Calculations on an O atom (of a hydroxyl; neighbours Ga at 1.87 Å (which has 5 O), In at 2.10 Å (6 O); H at 0.995 Å; 1.0 Å from the defect) at interstitial H (charge +1; as a hydroxyl; nearest metals Ga at 2.3 Å, In at 2.6 Å, Ga at 2.6 Å, Zn at 2.7 Å and Ga at 2.9 Å) in amorphous InGaZnO4 (1 eV broadening, energy scale calibrated to ZnO's measured peak) with r2SCAN with half a core hole (remark: not checked against measurements; a learned potential made the glass) yield a peak photoabsorption cross section in the single-peaked O K-edge spectrum of 1.41 Mb.